We ran r2SCAN+U on TiNiBaO4 in Pmc21 and found that its calculated minimum direct band gap is 2.00 eV.